formula, symmetry, system, method, remark, formation energy [eV]
CaLaN4, C2, "neutral lanthanum antisite on the calcium site (La_Ca), supercell size: 24 atoms, reference: pure elements", r²SCAN, -, -1.25
Zn6SSe2Te3, Cm, "neutral zinc self-interstitial (Zn_i), supercell size: 24 atoms, reference: pure elements", LDA, doubtful: it includes the strain energy of another functional's geometry, 1.71
elpasolite Cs2NaSbCl6, -, "neutral sodium self-interstitial (Na_i), supercell size: 30 atoms, reference: pure elements", HSE06, doubtful: it includes the strain energy of another functional's geometry, -0.09
InGa2AlP4, Amm2, "neutral Al-on-In antisite (site 1 of 2), 32-atom cell, from the pure elements", HSE06, doubtful: it includes the strain energy of another functional's geometry, -0.90
BaMg2AgGe, I4mm, "neutral vacant germanium site (Vac_Ge), supercell size: 25 atoms, reference: pure elements", vdW-DF3-opt2, doubtful: it includes the strain energy of another functional's geometry, 1.82
In3AlAs3Sb, Pmm2, "neutral vacant indium site (Vac_In) (next to 3 As and 1 Sb), supercell size: 32 atoms, reference: pure elements", r²SCAN, -, 3.63
TaCo7, Fm-3m, "neutral vacant tantalum site (Vac_Ta), supercell size: 32 atoms, chemical potential limit: Ta-rich", r²SCAN, -, 1.44
TaNi3, P63/mmc, "neutral tantalum antisite on the nickel site (Ta_Ni), supercell size: 24 atoms, chemical potential limit: Ni-rich", PBEsol, -, 3.38
HfZr3Sb2P2, P3m1, "neutral vacant hafnium site (Vac_Hf), supercell size: 32 atoms, reference: pure elements", optB88-vdW, doubtful: it includes the strain energy of another functional's geometry, 3.08
La2AsSe, I41/amd, "neutral vacant lanthanum site (Vac_La), supercell size: 32 atoms, reference: pure elements", SevenNet-l3i5 (machine-learned potential), -, 2.72
Pt13Ag3, Amm2, "neutral vacant platinum site (Vac_Pt) (site 6 of 7), supercell size: 32 atoms, chemical potential limit: Pt-rich", PET-OMAD-S (machine-learned potential), -, 1.12
PbFCl-type CaHCl, P4/nmm, "neutral Ca vacancy, 48-atom cell, from the pure elements", r²SCAN, -, 8.42
Cd3HgZn3S7, R3m, "neutral fluorine interstitial defect (F_i), supercell size: 42 atoms, reference: pure elements", r²SCAN, -, -1.83
ordered Ta0.5Nb0.5C, P-1, "neutral vacant carbon site (Vac_C) (site 5 of 5), supercell size: 32 atoms, reference: pure elements", optB88-vdW, doubtful: it includes the strain energy of another functional's geometry, 0.50
MoVS3Te, P-6m2, "neutral vacant sulfur site (Va_S) (site 3 of 3), supercell size: 36 atoms, reference: pure elements", HSE06+D3(BJ), doubtful: it includes the strain energy of another functional's geometry, 2.04
YPt4GaAl2, R-3m, "neutral Y vacancy, 32-atom cell, from the pure elements", r²SCAN, -, 5.67
La6In2O, Fm-3m, "neutral La-on-In antisite, 36-atom cell, from the pure elements", PBEsol, -, 1.96
Ta3WRu2, P4/mmm, "neutral vacant tantalum site (Vac_Ta) (8-fold site), supercell size: 24 atoms, reference: pure elements", PBEsol, -, 1.80
MgCd5Te6, P-4m2, "neutral vacant cadmium site (Vac_Cd) (site 2 of 3), supercell size: 24 atoms, reference: pure elements", BEEF-vdW, -, 2.60
SrMgCu10, Pmmm, "neutral vacant copper site (Vac_Cu) (site 4 of 5), supercell size: 24 atoms, reference: pure elements", r²SCAN+SOC, doubtful: it includes the strain energy of another functional's geometry, 0.64
Fe6AlGe, P-6m2, "neutral vacant iron site (Vac_Fe) (site 2 of 2), supercell size: 24 atoms, reference: pure elements", PBEsol, -, 1.46
BaCu3S3, R-3, "neutral vacant sulfur site (Vac_S), supercell size: 28 atoms, reference: pure elements", optB88-vdW, doubtful: it includes the strain energy of another functional's geometry, 2.06
Cd4HfSnO8, P2/m, "neutral cadmium self-interstitial (Cd_i), supercell size: 28 atoms, reference: pure elements", PBEsol, -, 3.90
Ba2HgAsSb, P-1, "neutral vacant barium site (Vac_Ba) (3-fold site), supercell size: 30 atoms, reference: pure elements", optB88-vdW, doubtful: it includes the strain energy of another functional's geometry, 4.31
Ca4Al3Si, Pmm2, "neutral aluminum self-interstitial (Al_i), supercell size: 32 atoms, reference: pure elements", PBEsol, -, 0.65
Hf4Bi2AsP, P-3m1, "neutral Hf interstitial, 32-atom cell, from the pure elements", HSE06, doubtful: it includes the strain energy of another functional's geometry, 4.14
SrCaRu2Ge2, P4mm, "neutral calcium antisite on the strontium site (Ca_Sr), supercell size: 24 atoms, reference: pure elements", r²SCAN, -, -0.15
Pd3Bi, Pmma, "neutral Pd vacancy (site 2 of 4), 32-atom cell, Bi-rich", r²SCAN, -, 0.10
Pd5InGe, P4/mmm, "neutral vacant germanium site (Vac_Ge), supercell size: 28 atoms, reference: pure elements", PBEsol, -, 3.84
Ba2SrAg6, P-31m, "neutral carbon interstitial defect (C_i), supercell size: 27 atoms, reference: pure elements", r²SCAN+D3(BJ)-ATM+SOC, doubtful: it includes the strain energy of another functional's geometry, 3.25
Pd7Au6Sn3, P4/mmm, "neutral vacant tin site (Vac_Sn) (next to 4 Au and 8 Pd), supercell size: 32 atoms, reference: pure elements", PET-OMat-S (machine-learned potential), -, 2.04
TaNb2MoS8, Cm, "neutral Ta-on-Nb antisite (site 1 of 2), 24-atom cell, from the pure elements", r²SCAN+D3(BJ), -, -0.01